Simulation summary

According to HSE06, TiCuAl2 [I-4m2, tetragonal] has a polycrystalline shear wave velocity of 3.519 km/s and a Θ_D (elastic) of 474.9 K. According to SevenNet-0 (machine-learned potential), Rb2YScSe2S2 [P2/m] has a polycrystalline shear wave velocity of 2.373 km/s and a Θ_D (elastic) of 258.4 K. At the MACE-MPA-0 (machine-learned potential) level, Sc8Zr2ZnHg [I4/mmm, tetragonal] shows a polycrystalline shear wave velocity of 2.529 km/s and a Θ_D (elastic) of 293.3 K. At the PBEsol level, TaNb5As2P4 [P1, triclinic] shows a polycrystalline shear wave velocity of 3.759 km/s and a Θ_D (elastic) of 493.1 K. At the PBEsol level, Hf2N2Te [Immm] shows a polycrystalline shear wave velocity of 2.462 km/s and a Θ_D (elastic) of 307.7 K. According to PBEsol, LaFeGe [I4_1md, tetragonal] (remark: not the ground state) has a polycrystalline shear wave velocity of 2.045 km/s and a Θ_D (elastic) of 248.7 K. At the PET-OMat-S (machine-learned potential) level, ZrPd4Pt4 [Cm, monoclinic] shows a polycrystalline shear wave velocity of 2.121 km/s and a Θ_D (elastic) of 282.2 K. According to PBEsol, GaAl3As2Sb2 [P-4m2] has a polycrystalline shear wave velocity of 2.783 km/s and a Θ_D (elastic) of 311.9 K. At the PET-OMat-S (machine-learned potential) level, Hf4Si3Ge [Pm] shows a polycrystalline shear wave velocity of 2.835 km/s and a Θ_D (elastic) of 361.3 K. At the PBEsol level, CeZrPd2Sb2 [P-3m1, trigonal] (remark: not the ground state) shows a polycrystalline shear wave velocity of 2.150 km/s and a Θ_D (elastic) of 259.4 K. According to MACE-MPA-0 (machine-learned potential), LaY3Rh4 [Cm, monoclinic] has a polycrystalline shear wave velocity of 1.857 km/s and a Θ_D (elastic) of 221.5 K. According to PBEsol, KNaLi2Be4P4 [C2/m, monoclinic] has a polycrystalline shear wave velocity of 4.394 km/s and a Θ_D (elastic) of 573.3 K.